Simulation summary

Formula  System  Method  Remark  Reaction energy for CH4(g) → C(absorbed) + 2 H2(g) (negative if exothermic) [eV]  Energy referenced to carbon adsorbed on the surface [eV]
C absorbed interstitially just beneath the NiSi(010) surface with Ni/Si termination  axes b < a < c, 1.7 C atoms/nm², most stable site 2.15 to 4.3 Å deep  BEEF-vdW on rescaled rev-vdW-DF2 geometries  the same calculation in rev-vdW-DF2 missed its lab check on pure metals; metastable, as a structure with a displaced host atom lies lower  3.79  1.97